Simulation summary

r2SCAN gives the Se_{S} defect (site 3 of 3) in La3TiAlS7 [P63] (1 of 14 replaced) a substitution energy of 0.4 eV.
LDA predicts that a two-dimensional (2D) nanosheet of TlAsS2 [P-1] (2 monolayers) has an IP of 5.1 eV.